Computed values

compound  space group  system  method  remark  result
Sr2InMnO5F  Pmmm  -  PBE  not the ground state; doubtful: it includes the strain energy of another functional's geometry  E_form -2.2 eV per atom
CdZnTe2  P3m1  -  PBEsol  -  cell volume per atom 31 Å3/atom
LuTaO4  P-4m2  -  SevenNet-l3i5+D3(BJ) (machine-learned potential)  -  E_form -3.2 eV per atom
ordered AlAs0.6Sb0.4  C2  -  PET-OMAD-S+D3(BJ) (machine-learned potential)  -  softest optical mode frequency at q = 0 (negative if unstable) 83.73 cm⁻¹
ordered Hf0.2Zr0.2Ti0.6N  Imm2  -  PET-OMat-S (machine-learned potential)  -  softest optical mode frequency at q = 0 (negative if unstable) 118.5 cm⁻¹
Mg3GdNi8  R3m  -  PBE+U  -  a 4.884 angstrom; lattice parameter c 24.03 angstrom
Zn2Sn2C3  R3m  -  SevenNet-l3i5 (machine-learned potential)  -  softest optical mode frequency at q = 0 (negative if unstable) -35.86 cm⁻¹
TaTi3Si4  Pmmm  [001] axis strained uniaxially by +1%  PBEsol  -  cell volume per atom 15 Å3/atom
hexagonal BaTiO3  -  -2% (0001) biaxial strain  PBE  -  lattice strain Δd/d_0 of the (0001) planes 1.086 %
CuAl5S8  F-43m  -  AM05  -  calculated smallest valence-to-conduction band gap at the same k-point 1.501 eV
ordered AlP0.25As0.75  Pmm2  -  r2SCAN  -  effective mass of electrons 0.30 m_0
LaYAl2O6  I-42m  -  SevenNet-0 (machine-learned potential)  -  softest optical mode frequency at q = 0 (negative if unstable) -117.1 cm⁻¹